crystal	symmetry	system	method	remark	result
Sn₅S₂Se₃	C2/m, No. 12	Sb substitutional on S (Sb_{S}), 1 in 6	MACE-MPA-0 (machine-learned potential)	-	energy of substitution 1.05 eV
MgCd3I8	-	sheet	revTPSS	-	E_vac − E_VBM 6.53 eV
Sn₃Ge₂Si	P3m1, No. 156	Bi substitutional on Sn (Bi_{Sn}) (next to 3 Ge and 1 Sn), 1 in 12	SCAN	doubtful: it includes the strain energy of another functional's geometry	energy of substitution 0.79 eV
MgPd₅P	P4/mmm, No. 123	-	r²SCAN	doubtful	electronic density of states near the Fermi level (within about 0.4 eV) 0.298 states/eV per atom